crystal; symmetry; method; remark; heat of formation [eV per atom]
In2NiAu3Sn3; P3m1; DFT-HSE06; doubtful: it includes the strain energy of another functional's geometry; -0.06
CoCu7; Fm-3m, no. 225; MS1; "not the ground state; doubtful"; 0.01